Computed values

[r²SCAN] ZnMgSe2 in P-4m2, at 3 gigapascals: theoretical band-gap energy = 2.63 eV
[PBE0] Zn2HgCdSe4 in P-42m: theoretical band-gap energy = 1.90 eV